DFT results

## HCO adsorbed on the Pt (111) facet
rev-vdW-DF2 results
minimum adsorbate–surface C–Pt distance: 1.98 Å
C–H bond length in the adsorbate: 1.12 Å
C–O bond length in the adsorbate: 1.20 Å